Simulation summary

- diamond cubic Si (space group Fd-3m), Pt on Si's site next to interstitial F, net spin 1 μB at charge 0 and 0 μB at charge -1, in a metastable form at charge -1: hybrid DFT (HSE06) E(0/-1) - E_VBM 0.98 eV, E_CBM - E(0/-1) 0.16 eV
- Mg on Ga's site with added H near the interface of SiO2 on the polar faces of GaN, in the GaN, 3.5 Å away from interface 1 with SiO2, gallium face (0001): hybrid DFT (HSE06) (remark: one site in one model; not checked against measurements) E_bind of H (isolated-atom reference, positive = stable against loss of the atom), same charge 0 with and without the atom 4.11 eV, binding energy relative to an isolated H atom (positive if bound) with the Fermi level at the valence band maximum of GaN 4.03 eV, hydrogen binding energy referenced to the isolated atom (Fermi energy at the center of the GaN bandgap, positive if favorable) 2.42 eV, energy gain on capture of a neutral H atom from vacuum (Fermi level at the GaN conduction-band minimum, positive if exothermic) 0.82 eV